Calculated properties

At the r2SCAN+rVV10 with HSE06 band edges level, the tetragonal Ga₂AsP(001) [zincblende (100)]/cubic CuCl(100) heterojunction, lattice match 2 (remark: not checked against measurements) shows a VBM of Ga₂AsP relative to CuCl of 0.11 eV. At the r²SCAN level, the a-Al₀.₉Si₀.₁O₁.₅₅–SiGe interface (remark: a learned potential made the glass; this method failed its lab check) shows an insulator density of 2.859 g/cm3 and a gate dielectric optical permittivity ε_opt of 2.587. At the r2SCAN with HSE06 band edges level, W on Nb's site in Nb9O21(PO4) (I-4) (site 2a at 0 0 0, in the growth that favours it most) (remark: By its imaginary polar vibration the perfect crystal would distort at 0 K, and these numbers are for the undistorted form) shows a ΔH_f (E_F = E_VBM + E_g/2) of -1.39 eV. At the r2SCAN+rVV10 level, CeAg2HgCl8 (P2/m) shows an Ag quadrupolar asymmetry parameter η_Q of 0.33, an EFG V_zz (Hg) of -33.5 ×10²¹ V/m², a Hg quadrupolar asymmetry parameter η_Q of 0.25, an absolute value of the nuclear quadrupole coupling constant of mercury of 313 MHz and a highest nuclear quadrupole resonance frequency of mercury of 158 MHz. According to HSE06 + spin-orbit coupling, conduction-band electrons in HfGeTe (P4/nmm) has a thermoelectric power at 900 K and a carrier density of 1e+18 cm⁻³ of -1 uV/K, a thermoelectric power at 900 K and a carrier density of 1e+19 cm⁻³ of -1 uV/K and a thermoelectric power at 900 K and a carrier density of 1e+20 cm⁻³ of -1 uV/K. According to r2SCAN + spin-orbit coupling, NiPt₅ (Cmmm) has a magnetocrystalline anisotropy coefficient of 0.99 MJ/m³, a magneto-crystalline anisotropy energy E_MCA of 0.54 meV per magnetic atom, a μ₀H_K of 9.3 T, a magnetic hardness parameter κ of 4.16 and an upper limit of the energy product of 14 kJ/m³. At the r²SCAN level, Ca₄DyO(BO₃)₃ (Cm) (at 300 K) shows a 50% thermal conductivity accumulation frequency of 74 cm^-1 and a 90% thermal conductivity accumulation frequency of 268 cm^-1. At the r²SCAN level, Fe₃Ni₃Ir₂ (Immm) shows an EFG V_zz (Ir) of 8.33 ×10²¹ V/m², an Ir quadrupolar asymmetry parameter η_Q of 0.02, an absolute value of the nuclear quadrupole coupling constant of iridium of 164 MHz and a highest nuclear quadrupole resonance frequency of iridium of 82.1 MHz. According to r²SCAN, Ca₅Ge₂Sb (I4/mcm) has a n(Sb 5p) per atom summed over filled states of 4.9 and an occupied Sb 5p band center relative to the valence band maximum of -2.54 eV. According to r2SCAN + spin-orbit coupling, VFeAu (I4mm) has a μ_orb of V (spins ∥ c) of -0.017 μ_B, a μ_orb of Fe (spins ∥ c) of 0.041 μ_B, a μ_orb of Au (spins ∥ c) of -0.010 μ_B, an orbital moment μ_L of V for spins parallel to the a axis of -0.017 μ_B and an orbital moment μ_L of Fe for spins parallel to the a axis of 0.024 μ_B. At the r²SCAN level, MnRu (Pnma) shows a Θ_CW of -489 K. At the r2SCAN with HSE06 band edges level, a S interstitial in Y₂OS₂ (P2₁/c) (in the growth that favours it most) (remark: further charges may be stable) shows a formation energy in the +2 charge state with the Fermi level at the valence band maximum of 0.31 eV. According to r2SCAN+rVV10, AuPaCl6 (P-1) has an EFG V_zz (Au) of -34.3 ×10²¹ V/m², an Au quadrupolar asymmetry parameter η_Q of 0.38, an absolute value of the nuclear quadrupole coupling constant of gold of 453 MHz and a highest nuclear quadrupole resonance frequency of gold of 232 MHz. At the r²SCAN level, BaLa2Ru (R3m) shows an absolute value of the nuclear quadrupole coupling constant of ruthenium of 52.8 MHz and a highest nuclear quadrupole resonance frequency of ruthenium of 15.8 MHz. At the r2SCAN + spin-orbit coupling level, V₆CrMn (Amm2) shows a μ_orb of Cr (spins ∥ c) of -0.005 μ_B, a μ_orb of Mn (spins ∥ c) of 0.010 μ_B, an orbital moment μ_L of Cr for spins parallel to the a axis of -0.006 μ_B and an orbital moment μ_L of Mn for spins parallel to the a axis of 0.011 μ_B. At the GW (G₀W₀@r2SCAN) level, Ag₂CdGeTe₂Se₂ (C2) shows a calculated energy gap of 0.71 eV. According to r²SCAN, Ba4Ir6O19 (I23) has a Ba RMS displacement per axis at 298 K of 0.091 angstrom, an Ir RMS displacement per axis at 298 K of 0.057 angstrom and an O RMS displacement per axis at 298 K of 0.084 angstrom. At the r²SCAN level, Pd₄AuSb (C2/m) shows an EFG V_zz (Au) of 15.9 ×10²¹ V/m², an Au quadrupolar asymmetry parameter η_Q of 0.44, an absolute value of the nuclear quadrupole coupling constant of gold of 210 MHz and a highest nuclear quadrupole resonance frequency of gold of 108 MHz. According to r2SCAN with HSE06's shift, a-In₀.₁₁Ge₀.₄₄Te₀.₁₉Se₀.₂₆ (remark: a learned potential made the glass; this method failed a lab check: Tauc gap, between like materials) has a calculated E_Tauc of 0.409 eV. At the PBE0 level, Li₂Pt₃B (P4₃32) shows a ΔH_f of -0.65 eV/atom. According to r²SCAN, La₄NiCu₃ (Pmm2) has a maximum ρλ over the transport axes of 38.7 ×10⁻¹⁶ Ω m² and a spin polarization of the current of 0.0 %. According to r2SCAN+rVV10 with HSE06 band edges, the orthorhombic FeSe₂(101)/tetragonal InGaAs₂(001) [zincblende (100)] heterojunction has a VBM of FeSe₂ relative to InGaAs₂ of -0.26 eV and a CBM of FeSe₂ relative to InGaAs₂ of 0.74 eV. According to r2SCAN+rVV10, tetragonal NbP(001) on a cubic CsH(100) substrate (remark: this method failed a lab check: work of separation) has an interface separation energy of 0.33 J/m^2. At the r²SCAN level, CuCrZrS₄ (P2/m) shows a Θ_CW of 49 K and a maximum spin-wave velocity of 4.7 km/s.